{"formula": "amorphous SiO2 with 4.1 OH per nm²", "case": "bis(tert-butylimido)bis(dimethylamido)molybdenum adsorbed, 1.45 nm² cell", "xc": "rev-vdW-DF2//r²SCAN+rVV10", "remark": "not checked against measurements; one patch of a glass that a learned potential made; the slab has a lower form", "molecular adsorption energy (negative if bound) [eV]": -1.24}
{"formula": "bare Rh(111)", "case": "H2 adsorbed, 0.99 nm² cell", "xc": "r²SCAN+rVV10", "remark": "r2SCAN+rVV10's magnetism here may be an artefact; the adsorbed molecule has a nearly broken bond", "molecular adsorption energy (negative if bound) [eV]": -0.64}
{"formula": "a-TiO2 (4.1 OH/nm²)", "case": "MoCl5 adsorbed on a full inhibitor layer of 3-hexyne (bound by hexyne + H* → C6H11*; 2.7 per nm²), 1.46 nm² surface unit cell", "xc": "r²SCAN+rVV10", "remark": "not checked against measurements; one patch of a glass that a learned potential made", "molecular adsorption energy (negative if bound) [eV]": -0.99}
{"formula": "pristine W(110)", "case": "tetrakis(dimethylamido)hafnium adsorbed on a full inhibitor layer of methanethiol (bound by MeSH → CH3S* + ½ H2; 8.1 per nm²), less one molecule per cell,, 1.48 nm² surface unit cell", "xc": "rev-vdW-DF2//r²SCAN+rVV10", "remark": "not checked against measurements; the reference layer relaxed to a lower form", "molecular adsorption energy (negative if bound) [eV]": -0.67}